Simulation summary

LDA gives a neutral Ag vacancy in WPd2Ag (P4/mmm) (32-atom cell, from the pure elements) (remark: doubtful: it includes the strain energy of another functional's geometry) a formation energy of 1.69 eV.
r²SCAN gives bismuth substituting for antimony (Bi$_{\mathrm{Sb}}$) (next to 2 Mo, 3 Sb and 1 V) in Mo1 Sb4 V1 (Cm, No. 8) (1/24 substitution) a substitution energy of 0.70 eV.